Computed values

According to a learned potential, amorphous Al50Si39La11 oxide has a density (d) of 3.045 g/cm^3, a number density of 74.00 atoms/nm³ and a cation coordination number (average) of 4.466. According to r2SCAN+rVV10, a-C53H40Si7 (density 2.168 g/cm³) (remark: a learned potential made the glass) has an E-modulus of 184 GPa, an average bond length d_avg of 1.617 Å, a per-atom formation energy of 0.203 eV per atom and a scalar pressure of 10 GPa. According to a learned potential, a-(SiO2)0.611(Al2O3)0.222(La2O3)0.167 has a density (d) of 3.526 g/cm^3, a number density of 70.58 atoms/nm³ and a cation coordination number (average) of 4.807. At the r2SCAN+rVV10 level, amorphous La54Ti46 oxide (remark: a learned potential made the glass) shows a mass per unit volume of 5.339 g/cm^3, an E-modulus of 91.0 GPa, an avg. CN of cations of 6.42, an average bond length d_avg of 2.277 Å and a per-atom formation energy of -3.61 eV per atom. At the r2SCAN+rVV10 level, a-(In2O3)0.306(ZnO)0.431(SnO2)0.181(Ga2O3)0.083 (remark: a learned potential made the glass) shows a mass per unit volume of 6.422 g/cm^3, an E-modulus of 114 GPa, an avg. CN of cations of 5.14, an average bond length d_avg of 2.077 Å and a per-atom formation energy of -1.75 eV per atom. According to r2SCAN+rVV10, a-(In2O3)0.388(SiO2)0.45(Ga2O3)0.163 (remark: a learned potential made the glass) has a mass per unit volume of 5.146 g/cm^3, an E-modulus of 95.5 GPa, an avg. CN of cations of 4.94, an average bond length d_avg of 1.982 Å and a per-atom formation energy of -2.20 eV per atom. According to r2SCAN, amorphous Si89Y11 oxynitride with 62% N (remark: a learned potential made the glass) has a low-frequency dielectric constant of 8.35. At the r2SCAN level, a-(Al2O3)0.449(TiO2)0.551 (remark: a learned potential made the glass) shows a low-frequency dielectric constant of 15.7. At the r2SCAN with HSE06's shift level, a-Si0.62B0.38O0.89N0.62 (remark: a learned potential made the glass) shows a theoretical Eg (Tauc) of 5.00 eV and a n at 633 nm of 1.674. At the r2SCAN with HSE06's shift level, amorphous Zr65Ta24Ti11 oxide (remark: a learned potential made the glass) shows a theoretical Eg (Tauc) of 4.53 eV and a n at 633 nm of 2.223. At the r2SCAN with HSE06's shift level, a-(Nb2O5)0.29(TiO2)0.361(GeO2)0.232(SiO2)0.116 (remark: a learned potential made the glass) shows a theoretical Eg (Tauc) of 4.18 eV and a n at 633 nm of 2.096. At the r2SCAN+rVV10 level, a-(HfO2)0.59(BaO)0.28(GeO2)0.13 (remark: a learned potential made the glass) shows a mass per unit volume of 7.287 g/cm^3, an E-modulus of 84.8 GPa, an avg. CN of cations of 6.18, an average bond length d_avg of 2.297 Å and a per-atom formation energy of -3.36 eV per atom. At the r2SCAN with HSE06's shift level, amorphous Ge31In13Te33Se23 (remark: a learned potential made the glass) shows a n at 1550 nm of 3.833. At the r2SCAN level, W67Ni21Al12 metallic glass (at.%) (remark: a learned potential made the glass) shows a mass per unit volume of 15.48 g/cm^3, a mean coordination number ⟨r⟩ of 12.6, an average bond length d_avg of 2.779 Å and a per-atom formation energy of 0.214 eV per atom. According to r2SCAN with HSE06's shift, a-(SnO2)0.67(ZnO)0.23(WO3)0.1 (remark: a learned potential made the glass) has a theoretical Eg (Tauc) of 2.79 eV and a n at 633 nm of 2.083. According to r2SCAN+rVV10, a-(La2O3)0.389(SrO)0.611 (remark: a learned potential made the glass) has a mass per unit volume of 5.349 g/cm^3, an E-modulus of 60.4 GPa, an avg. CN of cations of 5.58, an average bond length d_avg of 2.456 Å and a per-atom formation energy of -3.33 eV per atom. According to r2SCAN+rVV10, a-Si0.61B0.39O1.25N0.37 (remark: a learned potential made the glass) has a mass per unit volume of 2.170 g/cm^3, an E-modulus of 73.7 GPa, an avg. CN of cations of 3.55, an average bond length d_avg of 1.571 Å and a per-atom formation energy of -2.32 eV per atom. According to r2SCAN, a-Se60Si40 (remark: a learned potential made the glass) has a low-frequency dielectric constant of 6.63. At the r2SCAN with HSE06's shift level, a-(HfO2)0.854(MgO)0.104(La2O3)0.042 (remark: a learned potential made the glass) shows a theoretical Eg (Tauc) of 5.60 eV and a n at 633 nm of 2.073. According to r2SCAN+rVV10, a-(ZrO2)0.536(Ta2O5)0.19(HfO2)0.274 (remark: a learned potential made the glass) has a mass per unit volume of 7.133 g/cm^3, an E-modulus of 132 GPa, an avg. CN of cations of 6.25, an average bond length d_avg of 2.079 Å and a per-atom formation energy of -3.45 eV per atom. According to r2SCAN, amorphous Zn29Hf27In24Ga20 oxide (remark: a learned potential made the glass) has a low-frequency dielectric constant of 15.1. According to r2SCAN with HSE06's shift, a-Ge15As50Se35 (at.%) (remark: a learned potential made the glass; this method failed a lab check: Tauc gap, between like materials) has a theoretical Eg (Tauc) of 1.24 eV. At the r2SCAN level, amorphous Si57P30Ca13 oxide (remark: a learned potential made the glass) shows a low-frequency dielectric constant of 4.56. At the r2SCAN level, a-Si0.81Y0.14Al0.05O1.41N0.33 (remark: a learned potential made the glass) shows a low-frequency dielectric constant of 6.94.